{"compound": "*BF3 → *BF2 + *F over Mo(111)", "method": "RPBE//rev-vdW-DF2", "remark": "not checked against measurements", "reaction energy at infinite separation of the adsorbed species [eV]": 0.00}
{"compound": "*CHOH → *COH + *H over Ru(10-15)", "method": "r2SCAN+rVV10//rev-vdW-DF2", "remark": "not checked against measurements", "reaction energy at infinite separation of the adsorbed species [eV]": -0.65}